DFT results

F-substituted H:Si(100)-(2×1) (0.8 F/nm² replacing H, originally one H per dimer atom), recoil ejection of F from the surface, kick along the outward normal to the F atom, which has 1 F-Si bond to the surface and is outermost, 1.18 nm² cell at 0 K, one trajectory after a recoil of 6.766 eV | r2SCAN molecular dynamics | out-of-plane kinetic energy of the fluorine atom at 6.78 fs 5.22 eV | out-of-plane kinetic energy of the fluorine atom at 14.87 fs 3.39 eV | out-of-plane kinetic energy of the fluorine atom at 23.87 fs 2.20 eV | out-of-plane kinetic energy of the fluorine atom at 35.87 fs 1.43 eV | out-of-plane kinetic energy of the fluorine atom at 49.37 fs 1.04 eV | out-of-plane kinetic energy of the fluorine atom at 65.87 fs 0.85 eV